First-principles data

HSEsol predicts that RuRh4Co5 [P4/mmm] has a density of electronic states g(E) within roughly 0.2 eV on either side of the Fermi level of 0.369 states/eV per atom, a spin polarization near E_F of -63.81 % and a maximum local spin moment of 2.391 μB.

LDA (VWN) gives zirconium ditelluride (ZrTe2) [#166] a density of electronic states g(E) within roughly 0.2 eV on either side of the Fermi level of 0.312 states/eV per atom and a mean carrier speed at the Fermi energy of 4.598 10⁵ m/s.

MS0 predicts that ScC2 [#191] has a density of electronic states g(E) within roughly 0.2 eV on either side of the Fermi level of 0.328 states/eV per atom and a mean carrier speed at the Fermi energy of 6.733 10⁵ m/s.

WC gives tricopper silicide (Cu3Si) [#65] a density of electronic states g(E) within roughly 0.2 eV on either side of the Fermi level of 0.269 states/eV per atom and a mean carrier speed at the Fermi energy of 9.266 10⁵ m/s.